Formula & Case & Functional & Remark & Molecular desorption activation energy from the local Arrhenius slope at 250 °C [eV] & log10 k_des (k_des in s⁻¹) for desorption of the intact molecule at 150 °C & log10 k_des (k_des in s⁻¹) for desorption of the intact molecule at 250 °C & log10 k_des (k_des in s⁻¹) for desorption of the intact molecule at 350 °C & log10 k_des (k_des in s⁻¹) for desorption of the intact molecule at 450 °C \\
\hline
methylated amorphous SiO₂ with 2.8 Si-CH₃/nm² and 1.4 OH/nm² (model of SiOCH) & hexafluoroacetylacetone (enol) adsorbed, 1.45 nm² of surface per supercell & transition-state theory on optB88-vdW//r2SCAN+rVV10 & not checked against measurements; one patch of a glass that a learned potential made; the slab may have a lower form & 0.91 & 7.3 & 9.4 & 10.8 & 11.8 \\